First-principles data

Within HSE06 ΔSCF on r²SCAN+rVV10 geometries, a surface O atom (bonded to H and Si; accepting an H bond from O, donating an H bond to O; level with the surface's top heavy atom; one of 5 alike) of α-quartz SiO2(10-10) with 7.6 vicinal silanols per nm² (remark: its lab check passed, but had no case like this) is found to have a core-level O 1s binding energy (from the vacuum level, calibrated to one measured line) of 538.26 eV and a core-level O 1s binding-energy shift (relative to the substrate's own line) of 0.17 eV.